Simulation summary

vdW-DF-C09 run on K₂NaLiSSe (space group Pmm2) finished: bulk modulus = 27 GPa
PET-MAD-S 1.6 (machine-learned potential) run on CsZnSb (space group P-6m2) finished: bulk modulus = 25 GPa
PET-OMAD-S (machine-learned potential) run on CaSn₂S₃ (space group I4/mmm) finished: bulk modulus = 58 GPa
GGA-PBEsol run on TaPd₅ (space group C2/m) finished: bulk modulus = 222 GPa
GGA-PBEsol run on LaPtSb (space group P6₃mc) finished: bulk modulus = 95 GPa
PET-OMAD-S (machine-learned potential) run on RbNbS₃ (space group Amm2) finished: bulk modulus = 44 GPa
PET-MAD-S 1.6 (machine-learned potential) run on Cu2Ga2Se2TeS (space group C2) finished: bulk modulus = 63 GPa
r²SCAN run on CrWN2 (space group Pmm2) finished: bulk modulus = 376 GPa
PET-MAD-S 1.6 (machine-learned potential) run on Ti₃Mo₃RhCu (space group R3) finished: bulk modulus = 171 GPa
PET-OMAD-S (machine-learned potential) run on Li2Al2SiGe (space group P-4m2) finished: bulk modulus = 61 GPa
GGA-PBEsol run on NaSnAlF₆ (space group P1) finished: bulk modulus = 21 GPa
GGA-PBEsol run on CaGa2S2Se2 (space group Cccm) finished: bulk modulus = 41 GPa